First-principles data

According to r2SCAN, the (010) facet of MnPd2 (space group Pnma) has a work function φ of 4.48 eV.
At the r2SCAN level, the (10-1) facet of Co5Pt4Ga3 (space group C2/m) shows a work function φ of 4.85 eV.
According to r2SCAN, the (001) facet of Ta4Ag (space group C2/m) has a work function φ of 4.01 eV.
At the r2SCAN level, the (111) surface of Tm2CuAl (space group P4/mmm) shows a work function φ of 3.56 eV.
At the r2SCAN level, the (001) facet of YSc2O4 (space group Cmcm) shows a work function φ of 3.64 eV.
According to PBEsol, the (001) facet of Ti5N4 (space group I4/m) has a work function φ of 3.06 eV.
According to r2SCAN, the (001) facet of W2NiRu (space group Pmmn) (NM calculation) has a work function φ of 4.92 eV.
At the PBEsol level, the (11-1) surface of Ni2GaSi (space group P21/m) (no spin) shows a work function φ of 4.59 eV.
At the r2SCAN level, the (112) facet of MgBeGa (space group Pnma) shows a work function φ of 4.02 eV.
According to r2SCAN, the (170) facet of SrPdIn2 (space group Cmcm) has a work function φ of 3.11 eV.
At the r2SCAN level, the (114) facet of Fe5Ga2Si (space group I4/mmm) shows a work function φ of 4.65 eV.
According to r2SCAN, the (011) facet of Pd5Tl3 (space group C2/c) has a work function φ of 4.24 eV.
At the r2SCAN+rVV10 level, the (0001) surface of BaSrAs (space group R-3m) (another cut) shows a work function φ of 2.91 eV.
At the PBEsol level, the (20-21) facet of YNi2Zn3 (space group P6/mmm) (NM calculation) shows a work function φ of 3.92 eV.
At the r2SCAN+rVV10 level, the (111) surface of ZrTaOs2 (space group Fm-3m) shows a work function φ of 3.24 eV.
At the r2SCAN level, the (100) surface of Re2P (space group Pnma) shows a work function φ of 5.13 eV.